First-principles data

The point defect Sb_Pd in PdCoO2 delafossite (site fraction 1/7) was studied in vdW-DF2, where its density of states within about 0.4 eV of the Fermi level equals 0.353 states/eV per atom.